Simulation summary

## short-circuited Mo(110)/ZrO2(001)/Mo(110) capacitor with a polar Pca2_1 film, 8 cation planes thick, bcc Mo strained to fit the film, abrupt single-domain model, polarization counted from cubic fluorite, with 1/2 H added for each outermost cation at its top interface
TASK on r²SCAN+rVV10 geometries results
remark: not checked against measurements; such voltages were far off in lab checks, mostly with the wrong sign
V_bi at D = 0 (top electron barrier minus bottom): 0.02 V